Task: estimate the r2SCAN on HSE06 geometries result for nitrogen-site carbon (C(N)) in wurtzite AlN (charge 0, spin 1/2, about Cs symmetry, nucleus: Al with 3 N at 1.87 to 1.92 Å and 1 C at 1.95 Å, 1.95 Å from the atom with the most spin, mean of 2 alike).
Answer: quadrupole coupling eQVzz/h of ²⁷Al 4.13 MHz and net spin on the atom (in its Voronoi cell) 0.019 electrons

Task: estimate the PBEsol on HSE06 geometries result for a nitrogen–nitrogen defect pair (N(O)–N(O)) in sapphire (Al₂O₃) (charge +2, spin 1, about C1 symmetry, nucleus: Al with 5 O at 1.83 to 1.98 Å and 1 N at 2.12 Å, 2.9 Å from the atom with the most spin).
Answer: quadrupole coupling eQVzz/h of ²⁷Al 4.59 MHz and net spin on the atom (in its Voronoi cell) 0.036 electrons